Calculations on a (001) film of MgAs2 (about 8 Å thick) with LDA yield an electron affinity of 3.8 eV. With r2SCAN, we obtain for the (001) surface of ZrTa5Mo6 in Immm (13.6 Å film) a density of states within about 0.2 eV of the Fermi level of 0.885 states/eV per atom. With PET-OMAD-S (machine-learned potential), we obtain for Ta5W3 in R32 a transverse speed of sound in a polycrystal of 2.216 km/s and an elastic Debye temperature of 286.6 K. Calculations on a freestanding sheet of ordered MoTeSe$_{0.5}$S$_{0.5}$ with WC yield a calculated band gap of 1.3 eV. With mBEEF, we obtain for neutral calcium on the iridium site in IrMg$_4$Ca in Pmma, no. 51 (24-atom supercell, referenced to the pure elements) (remark: doubtful: it includes the strain energy of another functional's geometry) a formation energy of 3.5 eV. Calculations on the (010) surface of SrCa2Te3 in Immm (16.1 Å film) with PBEsol yield a surface energy of 0.3 J/m². With r2SCAN+D3(BJ), we obtain for ZrTeSe$_4$ in P2/m, no. 10 (remark: doubtful) a mean electron effective mass of 0.21 electron masses. With HSEsol+SOC, we obtain for La$_5$Si$_2$Sb in Fmmm, no. 69 a density of states within about 0.4 eV of the Fermi level of 0.947 states/eV per atom.